DFT results

At the HSE03 level, Au2Al [Fm-3m] shows a calculated band gap of 0.00 eV. Experiment gives Au2Al (phase not stated) a band gap of 0 eV (metallic, no gap).
At the PBEsol level, the neutral V_F defect in RbLiSnF6 [P312] (27-atom supercell) (remark: doubtful: two programs disagree under PBEsol) shows a largest atomic spin magnetic moment of 0.150 μ_B.